(010) SnGe2SeTe2 surface (Cm), 8.4 Å thick layer by LAK => ionization potential 4.43 eV
Co2Pd2Ni3 intermetallic (Imm2), (100)-oriented surface, 6.4 Å thick layer by DFT (r2SCAN) => mean distance to the nearest neighbour 2.420 Å, distance between the film's outermost nuclei 5.279 Å, shortest distance between two atoms 2.344 Å
HNiOF (R3m), neutral V_H center, 28-atom supercell by DFT (r2SCAN) => mean outward shift of the defect site's first shell of neighbours 0.214 Å, largest shift of a host atom 0.214 Å
YRhZn4 intermetallic (F-43m), Sc_Y center, substitution level 1/4 by DD-RSH-CAM => calculated gap between filled and empty levels 0.129 eV